{"formula": "RbLa2C6O6N6Cl", "sg": "P63/m", "xc": "r²SCAN shifted to the HSE06 gap", "refractive index perpendicular to the c axis at 589 nm": 1.95, "refractive index at 589 nm for light polarized along c": 1.68}
{"formula": "AlBi2BrCl4Se2", "sg": "P-1", "xc": "r²SCAN shifted to the HSE06 gap with spin–orbit coupling", "n(589 nm) nearly ⊥ ab": 2.61, "index of refraction at 589 nm along a principal axis tilted 20° from a": 3.02, "refractive index nb at 589 nm": 3.53}
{"formula": "GaNaTe2", "sg": "I4/mcm", "xc": "r²SCAN+rVV10 shifted to the HSE06 gap", "refractive index perpendicular to the c axis at 589 nm": 3.32, "refractive index at 589 nm for light polarized along c": 3.68}
{"formula": "F6HHgK", "sg": "P-1", "xc": "r²SCAN shifted to the HSE06 gap", "n(589 nm) at 28° from c": 1.41, "n(589 nm) at 34° from the b axis": 1.82, "index of refraction at 589 nm along a principal axis tilted 38° from a": 1.86}
{"formula": "MnO(SO4)", "sg": "P-1", "xc": "r²SCAN+U shifted to the HSE06 gap", "n(589 nm) at 25° from c": 2.02, "n(589 nm) at 30° from the b axis": 2.17, "index of refraction at 589 nm along a principal axis tilted 56° from a": 2.24}
{"formula": "O3PRb", "sg": "P21/c", "xc": "r²SCAN shifted to the HSE06 gap", "refractive index nb at 589 nm": 1.50, "n(589 nm) at 39° from c": 1.51, "index of refraction at 589 nm along a principal axis tilted 13° from a": 1.53}
{"formula": "Br6CaInNa", "sg": "P-31c", "xc": "r²SCAN+rVV10 shifted to the HSE06 gap", "refractive index perpendicular to the c axis at 589 nm": 1.90, "refractive index at 589 nm for light polarized along c": 1.89}
{"formula": "F4FrHg", "sg": "C2/c", "xc": "r²SCAN shifted to the HSE06 gap", "n(589 nm) at 3° from c": 1.84, "refractive index nb at 589 nm": 1.84, "589 nm index of refraction with vibration direction approximately normal to (100)": 2.54}
{"formula": "FSeY", "sg": "Cmcm", "xc": "r²SCAN shifted to the HSE06 gap", "refractive index na at 589 nm": 2.59, "refractive index nb at 589 nm": 2.06, "refractive index at 589 nm for light polarized along c": 2.13}
{"formula": "Br8HgLi3Na3", "sg": "R-3m", "xc": "r²SCAN+rVV10 shifted to the HSE06 gap", "refractive index perpendicular to the c axis at 589 nm": 1.92, "refractive index at 589 nm for light polarized along c": 1.89}
{"formula": "AuInTe3Zr", "sg": "P21/m", "xc": "r²SCAN shifted to the HSE06 gap with spin–orbit coupling", "n(589 nm) at 3° from c": 3.95, "refractive index nb at 589 nm": 3.84, "589 nm index of refraction with vibration direction approximately normal to (100)": 4.30}
{"formula": "KBaAsS3", "sg": "P21/c", "xc": "r²SCAN+rVV10 shifted to the HSE06 gap", "n(589 nm) nearly ⊥ ab": 2.26, "refractive index nb at 589 nm": 2.29, "index of refraction at 589 nm along a principal axis tilted 3° from a": 2.35}
{"formula": "ErKTe4", "sg": "P4/nbm", "xc": "r²SCAN+rVV10 shifted to the HSE06 gap", "refractive index perpendicular to the c axis at 589 nm": 5.05, "refractive index at 589 nm for light polarized along c": 2.59}
{"formula": "Br2CdFK", "sg": "P21/m", "xc": "r²SCAN+rVV10 shifted to the HSE06 gap", "index of refraction at 589 nm along a principal axis tilted 29° from a": 1.74, "n(589 nm) at 53° from c": 1.79, "refractive index nb at 589 nm": 1.81}
{"formula": "AgNa5P2", "sg": "P63/mmc", "xc": "r²SCAN shifted to the HSE06 gap", "refractive index perpendicular to the c axis at 589 nm": 2.78, "refractive index at 589 nm for light polarized along c": 4.10}
{"formula": "Na4O12Ti5", "sg": "C2/m", "xc": "r²SCAN shifted to the HSE06 gap", "n(589 nm) at 32° from c": 1.99, "index of refraction at 589 nm along a principal axis tilted 27° from a": 2.09, "refractive index nb at 589 nm": 2.17}
{"formula": "GeO5Sr3", "sg": "I4/mcm", "xc": "r²SCAN shifted to the HSE06 gap", "refractive index perpendicular to the c axis at 589 nm": 1.84, "refractive index at 589 nm for light polarized along c": 1.85}
{"formula": "PtS2O6F2", "sg": "P-3", "xc": "r²SCAN+rVV10 shifted to the HSE06 gap", "refractive index perpendicular to the c axis at 589 nm": 1.71, "refractive index at 589 nm for light polarized along c": 1.63}
{"formula": "Bi2O6S", "sg": "C2/c", "xc": "r²SCAN shifted to the HSE06 gap", "refractive index along a* (λ = 589 nm)": 2.16, "refractive index nb at 589 nm": 2.25, "refractive index at 589 nm for light polarized along c": 2.25}
{"formula": "BrMn2O3", "sg": "Pnma", "xc": "r²SCAN+U shifted to the HSE06 gap", "refractive index na at 589 nm": 2.90, "refractive index nb at 589 nm": 2.69, "refractive index at 589 nm for light polarized along c": 2.94}
{"formula": "CsGeKSSe2", "sg": "C2/m", "xc": "r²SCAN+rVV10 shifted to the HSE06 gap", "refractive index nb at 589 nm": 1.99, "index of refraction at 589 nm along a principal axis tilted 62° from a": 2.17, "n(589 nm) at 23° from c": 2.20}
{"formula": "Ba2Hf3S8", "sg": "C2/m", "xc": "r²SCAN+rVV10 shifted to the HSE06 gap", "index of refraction at 589 nm along a principal axis tilted 6° from a": 2.51, "n(589 nm) nearly ⊥ ab": 2.62, "refractive index nb at 589 nm": 2.66}
{"formula": "Nb3SeI4Cl3", "sg": "P3m1", "xc": "r²SCAN+rVV10 shifted to the HSE06 gap", "refractive index perpendicular to the c axis at 589 nm": 2.97, "refractive index at 589 nm for light polarized along c": 2.80}
{"formula": "AsSeTe", "sg": "C2/m", "xc": "r²SCAN+rVV10 shifted to the HSE06 gap", "index of refraction at 589 nm along a principal axis tilted 25° from a": 3.62, "refractive index nb at 589 nm": 5.17, "n(589 nm) at 41° from c": 5.42}
{"formula": "GeRb4S4", "sg": "P42/nmc", "xc": "r²SCAN+rVV10 shifted to the HSE06 gap", "refractive index perpendicular to the c axis at 589 nm": 1.95, "refractive index at 589 nm for light polarized along c": 1.93}
{"formula": "AuLiNa2Se2", "sg": "Ibam", "xc": "r²SCAN shifted to the HSE06 gap", "refractive index na at 589 nm": 2.41, "refractive index nb at 589 nm": 2.29, "refractive index at 589 nm for light polarized along c": 2.19}
{"formula": "MoRb2Se4", "sg": "Pnma", "xc": "r²SCAN+rVV10 shifted to the HSE06 gap", "refractive index na at 589 nm": 3.78, "refractive index nb at 589 nm": 3.42, "refractive index at 589 nm for light polarized along c": 3.87}
{"formula": "Bi2O5P", "sg": "C2/c", "xc": "r²SCAN shifted to the HSE06 gap", "refractive index nb at 589 nm": 2.07, "n(589 nm) at 24° from c": 2.18, "index of refraction at 589 nm along a principal axis tilted 50° from a": 2.88}
{"formula": "GeSb2Te4", "sg": "R3m", "xc": "r²SCAN+rVV10 shifted to the HSE06 gap", "refractive index perpendicular to the c axis at 589 nm": 4.37, "refractive index at 589 nm for light polarized along c": 6.26, "experiment": "GeSb2Te4 (amorphous): refractive index = 4.1 (film, at 650 nm)"}
{"formula": "O7P2Sn2", "sg": "P-1", "xc": "r²SCAN+rVV10 shifted to the HSE06 gap", "index of refraction at 589 nm along a principal axis tilted 49° from a": 1.82, "n(589 nm) at 39° from c": 1.88, "n(589 nm) at 29° from the b axis": 1.93}
{"formula": "CeO8SrV2", "sg": "I-4m2", "xc": "r²SCAN shifted to the HSE06 gap", "refractive index perpendicular to the c axis at 589 nm": 2.18, "refractive index at 589 nm for light polarized along c": 2.41}
{"formula": "Ba3MnTi2O9", "sg": "P63mc", "xc": "r²SCAN+U shifted to the HSE06 gap", "refractive index perpendicular to the c axis at 589 nm": 2.29, "refractive index at 589 nm for light polarized along c": 2.31}